bare TiN(100), reaction [C4H11Si]* + Ru(tmm)(CO)3 → [C4H11Si]Ru(tmm)(CO)2* + CO (Ru(tmm)(CO)3 = tricarbonyl(trimethylenemethane)ruthenium) at a full inhibitor layer of butylsilane (bound by SiH3(nBu) → SiC4H11* + ½ H2; 5.6 per nm²), 1.78 nm² cell by optB88-vdW//r2SCAN+rVV10 (remark: not checked against measurements; from a constrained structure, not a true saddle; its electronic state is in doubt; other bonds change too) => activation barrier (from the adsorbed state) 6.87 eV
clean (111) surface of copper, reaction Ru(PhEt)(Et-chd) → Ru(PhEt)* + Et-chd* (Ru(PhEt)(Et-chd) = (1-ethyl-1,4-cyclohexadiene)(ethylbenzene)ruthenium) at a full inhibitor layer of acetic acid (bound by AcOH → C2H3O2* + ½ H2; 6.7 per nm²), 1.48 nm² cell by optB88-vdW//r2SCAN+rVV10 (remark: not checked against measurements; a surface atom is drawn up, over an unknown barrier; from a constrained structure, not a true saddle) => transition-state energy (relative to the separated reactants) 1.77 eV, activation barrier (from the adsorbed state) 2.54 eV, shift of the transition-state energy by the inhibitor (inhibited less uninhibited surface, each at its best site) 1.95 eV
AlN(0001), with NH2 on three in four of the top Al atoms and NH3 on the rest, carrying the product of N-H* + Ru(EtCp)(dmpd) → N-Ru(EtCp)* + Hdmpd, reaction Ru(EtCp)* + H2 → RuH* + EtCpH, 1.00 nm² cell by optB88-vdW//r2SCAN+rVV10 (remark: not checked against measurements; a structure isn't fully relaxed; the polar slab has an unscreened field; the precursor's own reaction is doubtful) => reaction energy (from the separated reactants to the separated products) 3.14 eV, desorption energy of the gaseous product 2.27 eV
aminated m-HfO2(001) with 3.8 bridging NH2/nm² and 3.8 bridging OH/nm², reaction MoOCl4 → MoOCl3* + Cl*, 1.06 nm² cell, gas at 10 Pa by transition-state theory on rev-vdW-DF2//r2SCAN+rVV10 (remark: this method missed its lab check on sticking probabilities; the product can fall back, so it assumes a further step that takes 1 s; the saddle may be that of another motion; the slab has a lower form) => log10 of the net rate per site in s⁻¹, ignoring competing reactions (150 °C) 0.0, log10 of the net rate per site in s⁻¹, ignoring competing reactions (250 °C) -2.7, log10 of the net rate per site in s⁻¹, ignoring competing reactions (350 °C) -4.5, log10 of the net rate per site in s⁻¹, ignoring competing reactions (450 °C) -5.8
β-Si3N4(0001) with 6.0 OH and 6.0 NH per nm², carrying the product of O-H* + Mo(PhEt)2 → O-Mo(PhEt)(PhEt·H)*, reaction Mo(PhEt)(PhEt·H)* + H2 → MoH(PhEt)* + PhEt·H2, 1.50 nm² cell by HSE06-D3(BJ)//r2SCAN+rVV10 (remark: not checked against measurements; the reference surface relaxed to a lower form; the slab has a lower form; the surface rearranged as it relaxed) => reaction energy (from the separated reactants to the adsorbed products) 0.48 eV, reaction energy (from the separated reactants to the separated products) 0.79 eV, desorption energy of the gaseous product 0.30 eV
amorphous SiO2 with 4.1 OH per 100 Å² of surface, reaction O-[C3H9Si]* + SiH2I2 → O-SiH2I* + [C3H9Si]I at a full inhibitor layer of (dimethylamino)trimethylsilane (bound by SiMe3(NMe2) + H* → SiC3H9* + C2H7N; 2.8 per nm²), less one molecule per cell,, 1.45 nm² cell, gas at 10 Pa by transition-state theory on rev-vdW-DF2//r2SCAN+rVV10 (remark: not checked against measurements; one patch of a glass that a learned potential made; the slab has a lower form; with estimated vibrations) => log10 of the net rate per site in s⁻¹, ignoring competing reactions (250 °C) -19.1, log10 of the net rate per site in s⁻¹, ignoring competing reactions (400 °C) -15.0, log10 of the net rate per site in s⁻¹, ignoring competing reactions (550 °C) -12.5
bare Pnma-NiSi(010) (b < a, c), tetrakis(dimethylamido)hafnium adsorbed on a full inhibitor layer of butanethiol (bound by BuSH → C4H9S* + H*; 4.4 per nm²), 1.13 nm² cell by transition-state theory on r2SCAN+rVV10 (remark: not checked against measurements; crowded by its periodic images; the slab has a lower form; with estimated vibrations) => Arrhenius activation energy of molecular desorption (250 °C) 0.66 eV, log10 of the prefactor of molecular desorption in s⁻¹ (250 °C) 19.1, log10 of the rate constant of molecular desorption in s⁻¹ (150 °C) 11.2, log10 of the rate constant of molecular desorption in s⁻¹ (250 °C) 12.8
clean (110) surface of tungsten, reaction Y(MeCp)3 → C18H20Y* + H* (by C-H scission; Y(MeCp)3 = tris(methylcyclopentadienyl)yttrium) at a full inhibitor layer of (dimethylamino)trimethylsilane (bound by SiMe3(NMe2) → SiC5H14N* + ½ H2; 2.0 per nm²), less one molecule per cell,, 1.48 nm² cell by r2SCAN+rVV10 => reacting C-H distance at the transition state 1.38 Å, reacting H-W distance at the transition state 1.90 Å, reacting C-W distance at the transition state 2.29 Å
amorphous MoO3 with 4.1 OH per nm² (a model of molybdenum's native oxide), reaction [C2H3O2]* + MoCl5 → Cl* + [C2H3O2]MoCl4* at a full inhibitor layer of acetic acid (bound by AcOH + OH* → C2H3O2* + H2O; 4.1 per nm²), less one molecule per cell,, 1.46 nm² cell, gas at 10 Pa by transition-state theory on r2SCAN+rVV10 (remark: not checked against measurements; a structure isn't fully relaxed; an unconfirmed saddle; one patch of a glass that a learned potential made; the product can fall back, so it assumes a further step that takes 1 s; the reference layer relaxed to a lower form; with estimated vibrations) => log10 of the net rate per site in s⁻¹, ignoring competing reactions (250 °C) -8.1, log10 of the net rate per site in s⁻¹, ignoring competing reactions (400 °C) -9.3, log10 of the net rate per site in s⁻¹, ignoring competing reactions (550 °C) -10.1
amorphous WO3 with 4.1 OH per nm² (a model of tungsten's native oxide), carrying the product of O-H* + Mo(NMe2)4 → O-Mo(NMe2)3* + HNMe2, reaction Mo(NMe2)3* + H2 → MoH(NMe2)2* + HNMe2, 1.46 nm² cell by HSE06-D3(BJ)//r2SCAN+rVV10 (remark: not checked against measurements; one patch of a glass that a learned potential made; the precursor's own reaction is doubtful) => activation barrier (from the adsorbed state) 1.03 eV, transition-state energy (relative to the separated reactants) 0.93 eV, reaction energy (from the separated reactants to the adsorbed products) -0.25 eV, reaction energy (from the separated reactants to the separated products) 0.77 eV, desorption energy of the gaseous product 1.03 eV
amorphous Al2O3 with 7.2 OH per 100 Å² of surface, reaction [C6H5N]H* + InMe3 → [C6H5N]InMe2* + CH4 (InMe3 = trimethylindium) at a full inhibitor layer of aniline (bound by aniline + OH* → C6H6N* + H2O; 4.5 per nm²), less one molecule per cell,, 1.11 nm² cell, gas at 10 Pa by transition-state theory on optB88-vdW//r2SCAN+rVV10 (remark: not checked against measurements; one patch of a glass that a learned potential made; the slab has a lower form; with estimated vibrations) => Arrhenius activation energy of the reaction from the adsorbed state (250 °C) 1.49 eV, log10 of the rate constant of the reaction from the adsorbed state in s⁻¹ (250 °C) 0.4, log10 of the reverse rate constant in s⁻¹ (250 °C) -0.2, log10 of the reaction probability per collision (250 °C) -8.8
Mo(110)-(2×1)-O (0.5 ML, threefold hollow sites), reaction MoO2Cl2 → MoO2Cl* + Cl* at a full inhibitor layer of aniline (bound by aniline → C6H6N* + ½ H2; 3.9 per nm²), 1.82 nm² cell by rev-vdW-DF2//r2SCAN+rVV10 (remark: not checked against measurements; the inhibitors move aside, over an unknown barrier) => reaction energy (from the separated reactants to the adsorbed products) 0.33 eV
bare Ru(0001), reaction Ru(tmm)(CO)3 → C7H5O3Ru* + H* (by C-H scission; Ru(tmm)(CO)3 = tricarbonyl(trimethylenemethane)ruthenium) at a full inhibitor layer of 1,3-diisopropylimidazol-2-ylidene (bound by IiPr → C9H15N2* + ½ H2; 1.9 per nm²), 1.57 nm² cell, gas at 10 Pa by transition-state theory on optB88-vdW//r2SCAN+rVV10 (remark: not checked against measurements; assumes that the H is carried off; the inhibitors move aside, over an unknown barrier; with estimated vibrations) => log10 of the net rate per site in s⁻¹, ignoring competing reactions (150 °C) -10.1, log10 of the net rate per site in s⁻¹, ignoring competing reactions (250 °C) -8.4, log10 of the net rate per site in s⁻¹, ignoring competing reactions (350 °C) -7.2
clean CoSi2(111) surface with Si-Co-Si trilayer termination, HfCl4 adsorbed on a full inhibitor layer of butanethiol (bound by BuSH → C4H9S* + H*; 3.6 per nm²), less one molecule per cell,, 1.10 nm² cell by r2SCAN+rVV10 => shortest distance from the molecule's Hf to an inhibitor's H 2.84 Å, height of the precursor's Hf above the undisturbed layer's top heavy atom -0.8 Å, net Bader charge of the adsorbed molecule -0.03 e
Si(100)-(2×1):Cl with one Cl per dimer atom, reaction Cl* + Si3H8 → SiH3* + SiH2(SiH3)Cl, 1.18 nm² cell by r2SCAN+rVV10 (remark: this method missed its lab check on barriers; a higher saddle may lie on the way; a lower path may exist; other bonds change too; the saddle covers only part of the step) => activation barrier (from the adsorbed state) 1.62 eV, transition-state energy (relative to the separated reactants) 1.32 eV
wurtzite-structure (B4) CoO(0001) with 5.7 bridging OH per nm², standing in for the native oxide of cobalt, reaction SiMe2(NMe2)2 → SiMe2(NMe2)* + NMe2* (SiMe2(NMe2)2 = bis(dimethylamino)dimethylsilane), 1.40 nm² cell, gas at 10 Pa by transition-state theory on rev-vdW-DF2//r2SCAN+rVV10 (remark: this method missed its lab check on sticking probabilities; includes a rearrangement of the surface; the product can fall back, so it assumes a further step that takes 1 s; this method nearly closes the oxide's gap) => log10 of the net rate per site in s⁻¹, ignoring competing reactions (150 °C) -3.5, log10 of the net rate per site in s⁻¹, ignoring competing reactions (250 °C) -3.6, log10 of the net rate per site in s⁻¹, ignoring competing reactions (350 °C) -5.1, log10 of the net rate per site in s⁻¹, ignoring competing reactions (450 °C) -6.4